Computed values

## ScSnIO6 [P312]
RPA@r2SCAN results
energy of formation: -1.49 eV/atom

## HfTaGa [Ima2]
HSE06 results
energy of formation: -0.41 eV/atom

## Pb4Cd2S3Se3 [C2/m]
LDA results
remark: doubtful: it includes the strain energy of another functional's geometry
energy of formation: -0.51 eV/atom

## YZn2Ge2 [P-3m1]
r2SCAN results
energy of formation: -0.43 eV/atom

## PbSn3Se3S [Amm2]
PBEsol results
energy of formation: -0.47 eV/atom

## AlIn3Te4 [Pm-3m]
r2SCAN results
energy of formation: -0.33 eV/atom

## TiMo3C2N2 [P-3m1]
HSE06 results
remark: doubtful: it includes the strain energy of another functional's geometry
energy of formation: -0.44 eV/atom

## ZrSSe [P3m1]
LDA results
remark: doubtful: it includes the strain energy of another functional's geometry
energy of formation: -1.50 eV/atom

## Nb4VGe [Amm2]
BLYP results
remark: doubtful: it includes the strain energy of another functional's geometry
energy of formation: -0.03 eV/atom

## Ba2PtZnN [P4/mmm]
LDA results
remark: doubtful: it includes the strain energy of another functional's geometry
energy of formation: -0.51 eV/atom

## MgCuP [P4/nmm]
vdW-DF2 results
energy of formation: -0.37 eV/atom

## SrCu2SiAs [I4mm]
PET-OMAD-S (machine-learned potential) results
energy of formation: -0.50 eV/atom

## BiAuTe2 [R-3m]
HSE06 results
energy of formation: -0.12 eV/atom

## Ru3LiSi2 [P4/mmm]
r2SCAN-L results
remark: doubtful: it includes the strain energy of another functional's geometry
energy of formation: -0.28 eV/atom

## AlGe3C3N [Pm]
PET-OMat-S (machine-learned potential) results
energy of formation: 0.03 eV/atom

## HfAg2In [F-43m]
rMS-RPBEl results
energy of formation: -0.02 eV/atom

## ZrMo2N3 [P4/mmm]
PET-OMat-S (machine-learned potential) results
energy of formation: -0.68 eV/atom

## CoNiGeSi3 [R3m]
SevenNet-l3i5 (machine-learned potential) results
energy of formation: -0.39 eV/atom

## lanthanum(III) selenide (La2Se3) [Pnma]
N12 results
energy of formation: -1.95 eV/atom
lab value: La2Se3 (I-43d): formation enthalpy = -1.935 eV/atom

## Pt4Se3S [I-42m]
optB88-vdW results
energy of formation: -0.24 eV/atom

## Ta2NbN3 [P-62c]
HSE06 results
remark: doubtful: it includes the strain energy of another functional's geometry
energy of formation: -1.30 eV/atom

## TaRhPt [P63/mmc]
PBEsol results
energy of formation: -0.58 eV/atom

## Zr6AlO [R-3]
MACE-MPA-0 (machine-learned potential) results
energy of formation: -0.77 eV/atom

## YAgSeTe [R-3m]
r2SCAN results
energy of formation: -1.25 eV/atom

## RbKNb2O6 [R3m]
r2SCAN results
energy of formation: -2.74 eV/atom

## Ti2MoCu [P4/mmm]
RPA@r2SCAN results
energy of formation: -0.08 eV/atom

## TiWS2Se2 [Cm]
HSE06 results
remark: doubtful: it includes the strain energy of another functional's geometry
energy of formation: -0.91 eV/atom

## Mg3AuAg2 [P4/mmm]
HSE06 results
energy of formation: -0.35 eV/atom

## Lu2Y2GaN5 [R-3m]
HSE06 results
energy of formation: -1.44 eV/atom

## Ti2CrMn2Fe [C2/m]
vdW-DF-cx results
remark: doubtful: it includes the strain energy of another functional's geometry
energy of formation: -0.23 eV/atom

## AgScTe2 [P-4m2]
r2SCAN results
energy of formation: -0.80 eV/atom

## BaAg2As2 [I4/mmm]
r2SCAN+SOC results
energy of formation: -0.58 eV/atom